Computed values

PET-OMAD-S (machine-learned potential) predicts that Ni4N (space group P-43m) ((001) biaxial strain, ε = +2%) has a strain energy per atom of 0.549 meV/atom and an avg. in-plane stress (+ = tension) of 0.606 GPa.